DFT results

compound & space group & case & functional & result \\
\hline
SrAs$_2$Se$_2$S$_2$ & P1 & - & r²SCAN & highest zone-centre vibration of the computed cell 387.3 cm⁻¹; energy of mixing from SrAs2S4 and SrAs2Se4 in the P1 structure -3.424 meV/atom \\
NaCl-type magnesium telluride & - & - & r²SCAN & highest zone-centre vibration of the computed cell 170.5 cm⁻¹ \\
hafnium tetrachloride & I4$_1$/amd & - & PBEsol & highest zone-centre vibration of the computed cell 354.0 cm⁻¹ \\
LuAlBr$_6$ & C2 & - & HSE06+D3 & highest zone-centre vibration of the computed cell 303.5 cm⁻¹ \\
Ca$_3$GaO & Pm$\bar{3}$m & - & MACE-MPA-0 (machine-learned potential) & highest zone-centre vibration of the computed cell 309.9 cm⁻¹ \\
lithium azide & C2/m & - & r²SCAN & highest zone-centre vibration of the computed cell 2213 cm⁻¹ \\
Lu$_4$O$_4$HF$_3$ & Pm & - & HSE06 & highest zone-centre vibration of the computed cell 1027 cm⁻¹; energy of mixing from LuOH and LuOF in the R-3m structure 6.740 meV/atom \\
LiAuS & Cmme & - & PBEsol & highest zone-centre vibration of the computed cell 390.1 cm⁻¹ \\
Al$_4$TeSe$_2$S & Pm & - & rVV10 & highest zone-centre vibration of the computed cell 441.5 cm⁻¹ \\
V$_2$NbRu & P4/mmm & - & PET-OMAD-S (machine-learned potential) & highest zone-centre vibration of the computed cell 297.7 cm⁻¹ \\
In$_2$Al$_4$AsPSb$_4$ & Cm & - & r²SCAN & highest zone-centre vibration of the computed cell 341.7 cm⁻¹; energy of mixing from InAl2PSb2 and InAl2AsSb2 in the P3m1 structure -0.324 meV/atom \\
MgMnPt$_2$ & Pmmm & +0.75% strain applied along the [110] axis & PET-OMat-S (machine-learned potential) & highest zone-centre vibration of the computed cell 294.4 cm⁻¹; energy relative to the unstrained cell 0.398 meV/atom; uniaxial stress, positive in tension 1.122 GPa \\
BaCu$_2$SnS$_3$Se & P1 & - & HSE06 & highest zone-centre vibration of the computed cell 370.4 cm⁻¹ \\
K$_2$GaCl$_5$ & I4mm & - & PBEsol & highest zone-centre vibration of the computed cell 358.9 cm⁻¹ \\
Tl$_2$SBr$_3$Cl$_3$ & Fmm2 & - & optPBE-vdW & highest zone-centre vibration of the computed cell 302.0 cm⁻¹ \\
HfRuFeGe & F$\bar{4}$3m & - & r²SCAN & highest zone-centre vibration of the computed cell 253.4 cm⁻¹ \\